Neutral Vac_Sr (next to 3 Ba and 9 Sr) in ordered Ba₀.₂Sr₀.₈ (R-3m) (Sr-rich environment, 35 atoms per supercell) was studied in GGA-PBEsol, where its formation energy equals 1.09 eV.